r2SCAN meta-GGA predicts that tetragonal RbK₃Mg₂Sb₂ in P4mm, no. 99 (remark: the magnetic order is undecided) has a site magnetic moment (max.) of 0.05 μB, a μ0M of 0.00 T and a modulus of the electron spin polarization P(EF) of 2 %.